HfPtSe₄ in P2/m by PBE+D3(BJ) → ⟨d⟩ from the Se site to its 3 NNs 2.611 Å
PtWSe₄ in P2/m by rev-vdW-DF2 → ⟨d⟩ from the Se site to its 3 NNs 2.552 Å